Computed values

| compound | system | functional | remark | result |
|---|---|---|---|---|
| amorphous SiO2 with 4.1 OH/nm² | reaction O-H* + Si(OMe)4 → O-Si(OMe)3* + MeOH (first ligand exchange), 1.45 nm² cell | transition-state theory on ωB97M-V//r2SCAN+rVV10 with a CCSD(T) cluster correction | r2SCAN+rVV10 missed its lab check on barriers; a higher saddle may lie on the way; one patch of a glass that a learned potential made | log10 of the rate constant in s⁻¹ from the adsorbed state at 100 °C -6.1; log10 of the rate constant in s⁻¹ from the adsorbed state at 200 °C -2.2; log10 of the rate constant in s⁻¹ from the adsorbed state at 300 °C 0.3; log10 of the rate constant in s⁻¹ from the adsorbed state at 400 °C 2.1 |
| otherwise H-covered Si(001) with a (2×1) reconstruction | reaction SiH2Cl* → SiH* + HCl(g) (elimination from an adsorbed fragment; the group's Cl leaves with one of its own H atoms) at the two atoms of one dimer (Ge-SiH2Cl and Ge-H), 2.36 nm² cell | transition-state theory on ωB97M-V//r2SCAN+rVV10 | not checked against measurements | log10(k/s⁻¹) from the start of the reaction path at 400 °C -9.5; log10(k/s⁻¹) from the start of the reaction path at 600 °C -4.2; log10(k/s⁻¹) from the start of the reaction path at 800 °C -0.8; log10(k/s⁻¹) from the start of the reaction path at 1000 °C 1.5 |
| silicon (100)-(2×1) surface, dimer dangling bonds each saturated by one H | reaction Si-H* + SiMe3Cl → Si-SiMe3* + HCl (ligand exchange on a hydrogen-ended surface), 1.18 nm² cell | transition-state theory on r2SCAN+rVV10 | not checked against measurements | log10 of the rate constant in s⁻¹ from the adsorbed state at 300 °C -3.6; log10 of the rate constant in s⁻¹ from the adsorbed state at 400 °C -1.3 |
| hydroxylated (010) surface of β-Ga2O3 with terminal and bridging OH densities of 5.8 and 5.8 nm⁻², respectively | reaction O-GaMe2* + O → O-GaMe(CH2)* + OH (hydrogen abstraction by a radical; following O-H* + GaMe3 → O-GaMe2* + CH4; the grafted Ga is bonded to one O and one OH of the surface), 1.37 nm² cell | transition-state theory on r2SCAN+rVV10 | not checked against measurements; a spin crossing wasn't calculated | log10 of the rate constant in s⁻¹ from the adsorbed state at 100 °C 11.7; log10 of the rate constant in s⁻¹ from the adsorbed state at 200 °C 11.8; log10 of the rate constant in s⁻¹ from the adsorbed state at 300 °C 12.0; log10 of the rate constant in s⁻¹ from the adsorbed state at 400 °C 12.0 |
| bare (10-10) face of GaN with −3.0% strain parallel to the surface | reaction NH3(g) → NH2* + H* (dissociative adsorption; NH2 goes to the Ga atom and H to the N atom) at two bonded surface atoms (bare Ga and bare N), 1.24 nm² cell | transition-state theory on r2SCAN+rVV10 | this method missed its lab check on barriers | log10 of the rate constant in s⁻¹ from the adsorbed state at 700 °C 9.0; log10 of the rate constant in s⁻¹ from the adsorbed state at 900 °C 9.8; log10 of the rate constant in s⁻¹ from the adsorbed state at 1100 °C 10.3 |
| β-Si3N4(0001) with surface group densities of 6.0 nm⁻² for NH2 and 6.0 nm⁻² for NH | etch step (*N)2(*NH)Si(OH) + HF(g) + H2O(g) → (*N)2SiF(OH)···*NH2 + H2O(g) (HF adding across the Si-N back bond (to *NH), with H2O as the proton's relay), 1.50 nm² cell | transition-state theory on HSE06-D3(BJ)//r2SCAN+rVV10 with a ωB97M-V cluster correction | r2SCAN+rVV10 missed its lab check on barriers; the products lie above the transition state | log10 of the rate constant in s⁻¹ for reaction from the adsorbed state at 25 °C -10.0; log10 of the rate constant in s⁻¹ for reaction from the adsorbed state at 250 °C -0.7; log10 of the rate constant in s⁻¹ for reaction from the adsorbed state at 600 °C 4.3 |
| clean Si(001)-2×1 having a lone carbon atom in the subsurface position just under the site | reaction SiH3CH3(g) → SiH2CH3* + H* (dissociative adsorption) at the two atoms of one dimer (bare Si and bare Si), 2.36 nm² cell | transition-state theory on rev-vdW-DF2//r2SCAN+rVV10 | r2SCAN+rVV10 missed its lab check on barriers | log10 of the rate constant in s⁻¹ from the adsorbed state at 800 °C 10.2; log10 of the rate constant in s⁻¹ from the adsorbed state at 1000 °C 10.4 |
| OH/H-terminated Ge(100)-(2×1), one of each per dimer, with all OH groups on the same side of the dimer row | reaction O-H* + WF6 → O-WF5* + HF (first ligand exchange), 1.28 nm² cell | transition-state theory on r2SCAN+rVV10 | this method missed its lab check on barriers | log10 of the rate constant in s⁻¹ from the adsorbed state at 300 °C 7.0; log10 of the rate constant in s⁻¹ from the adsorbed state at 400 °C 7.9 |
| H-covered Cu(111) (1.1 H atoms per nm² on the terrace) | etch step *Cu + *H → CuH(g) (the Cu is an adatom, and takes H from the terrace), 0.88 nm² cell | transition-state theory on r2SCAN+rVV10 | not checked against measurements; a higher saddle may lie on the way; the products lie above the transition state | log10 of the barrier-crossing rate constant in s⁻¹ at 25 °C 8.9; log10 of the barrier-crossing rate constant in s⁻¹ at 250 °C 10.4; log10 of the barrier-crossing rate constant in s⁻¹ at 600 °C 11.2 |
| bare HfO2(-111) slab of the monoclinic polymorph | reaction HfCl4 → HfCl3* + Cl* (dissociative adsorption), 1.31 nm² cell | transition-state theory on r2SCAN+rVV10 | this method missed its lab check on barriers; a lower path may exist | log10 of the rate constant in s⁻¹ from the adsorbed state at 100 °C 1.3; log10 of the rate constant in s⁻¹ from the adsorbed state at 200 °C 3.7; log10 of the rate constant in s⁻¹ from the adsorbed state at 300 °C 5.2; log10 of the rate constant in s⁻¹ from the adsorbed state at 400 °C 6.3 |